HISS gives TaSnSe$_{2}$ (No. 194) a lowest q = 0 optical phonon frequency ν$_{opt}$ (minus sign if imaginary) of 15.27 cm-1.
MACE-MPA-0 (machine-learned potential) gives Ba$_{5}$Hf$_{4}$O$_{13}$ (No. 139) a lowest q = 0 optical phonon frequency ν$_{opt}$ (minus sign if imaginary) of 42.51 cm-1.
DFT-PBEsol predicts that NbRhCoCu (F-43m) has a lowest q = 0 optical phonon frequency ν$_{opt}$ (minus sign if imaginary) of 190.3 cm-1.
PET-OMat-S (machine-learned potential) gives Mn$_{2}$Pd$_{8}$Ga (No. 12) (remark: not the ground state) a lowest q = 0 optical phonon frequency ν$_{opt}$ (minus sign if imaginary) of 64.81 cm-1.
WC gives InCuAl2O4 (P-6m2) a lowest q = 0 optical phonon frequency ν$_{opt}$ (minus sign if imaginary) of 54.10 cm-1.
DFT-PBEsol gives MgTaCo2 (Fm-3m) a lowest q = 0 optical phonon frequency ν$_{opt}$ (minus sign if imaginary) of 187.6 cm-1, a spectral reflectance at 589 nm of 58.29 %, an optical constant n at 589 nm of 4.291, an Im(ñ) at 589 nm of 3.627, an optical constant n at 193 nm of 1.036 and an Im(ñ) at 193 nm of 1.750.
r²SCAN+D3(BJ) predicts that C$_{10}$H$_{10}$Cl$_{2}$HgN$_{6}$O$_{2}$ (No. 2) (pressurized to 1.5 GPa) has a lowest q = 0 optical phonon frequency ν$_{opt}$ (minus sign if imaginary) of 24.27 cm-1.
DFT-PBEsol gives Ba2Zn2In (C2/c) a lowest q = 0 optical phonon frequency ν$_{opt}$ (minus sign if imaginary) of 31.94 cm-1.
rVV10 gives C$_{10}$H$_{8}$Br$_{2}$Fe (No. 4) a lowest q = 0 optical phonon frequency ν$_{opt}$ (minus sign if imaginary) of 28.20 cm-1.
PET-OMat-S (machine-learned potential) predicts that Nb$_{2}$PtNi (No. 11) has a lowest q = 0 optical phonon frequency ν$_{opt}$ (minus sign if imaginary) of 94.71 cm-1.
Experiment gives ZnSiN2 (Pna21) a refractive index of 2.179 (film, at 676.4 nm, in the basal plane, TE min guided mode, assumed to be n_x). DFT-PBEsol gives ZnSiN$_{2}$ (No. 166) a lowest q = 0 optical phonon frequency ν$_{opt}$ (minus sign if imaginary) of 86.47 cm-1, a spectral reflectance at 589 nm of 46.99 %, an optical constant n at 589 nm of 3.222, an Im(ñ) at 589 nm of 2.547, an optical constant n at 193 nm of 1.661 and an Im(ñ) at 193 nm of 1.531.
MACE-MPA-0 (machine-learned potential) gives Al$_{5}$N$_{4}$P (No. 119) a lowest q = 0 optical phonon frequency ν$_{opt}$ (minus sign if imaginary) of 135.7 cm-1.
Stillinger-Weber (force field) predicts that HgZnSeTe (No. 160) has a lowest q = 0 optical phonon frequency ν$_{opt}$ (minus sign if imaginary) of 56.52 cm-1.
PET-OMat-S (machine-learned potential) predicts that Ta$_{6}$NiPt (No. 200) has a lowest q = 0 optical phonon frequency ν$_{opt}$ (minus sign if imaginary) of 79.74 cm-1.
PET-OMat-S (machine-learned potential) gives Ta$_{3}$Ni$_{4}$ (No. 139) a lowest q = 0 optical phonon frequency ν$_{opt}$ (minus sign if imaginary) of 76.22 cm-1.
PET-MAD-S 1.6 (machine-learned potential) gives TaIr$_{2}$ (No. 181) a lowest q = 0 optical phonon frequency ν$_{opt}$ (minus sign if imaginary) of -84.86 cm-1.
EAM (force field) gives NiAg$_{2}$Cu$_{4}$ (No. 160) a lowest q = 0 optical phonon frequency ν$_{opt}$ (minus sign if imaginary) of 37.38 cm-1.
DFT-PBEsol predicts that BaAg$_{2}$ZnPb (No. 44) has a lowest q = 0 optical phonon frequency ν$_{opt}$ (minus sign if imaginary) of 53.74 cm-1.
PET-OMat-S (machine-learned potential) predicts that Ru$_{2}$AgNiAl$_{4}$ (No. 99) has a lowest q = 0 optical phonon frequency ν$_{opt}$ (minus sign if imaginary) of 68.42 cm-1.
AM05 gives NiAgAl$_{2}$ (No. 225) a lowest q = 0 optical phonon frequency ν$_{opt}$ (minus sign if imaginary) of 136.3 cm-1.
r²SCAN+D3(BJ) gives Ca$_{4}$PdCuZn$_{2}$ (No. 187) a lowest q = 0 optical phonon frequency ν$_{opt}$ (minus sign if imaginary) of 28.37 cm-1.
DFT-PBEsol predicts that BaMgC$_{2}$N$_{4}$ (No. 166) has a lowest q = 0 optical phonon frequency ν$_{opt}$ (minus sign if imaginary) of 32.28 cm-1, an average ε$_{∞}$ of 3.732, a direction-averaged n(0) of 1.932 and a birefringence n$_{∥}$ − n$_{⊥}$ relative to the optic axis of 0.598.
CHGNet 0.3.0+D3(BJ) (machine-learned potential) predicts that C$_{8}$H$_{18}$N$_{2}$Te$_{4}$ (No. 12) (remark: doubtful: it relaxed to a cell whose proportions differ from the given one's by over 8%) has a lowest q = 0 optical phonon frequency ν$_{opt}$ (minus sign if imaginary) of -65.77 cm-1.
MACE-MPA-0 (machine-learned potential) gives Ni$_{4}$AgGa (No. 65) a lowest q = 0 optical phonon frequency ν$_{opt}$ (minus sign if imaginary) of 114.2 cm-1.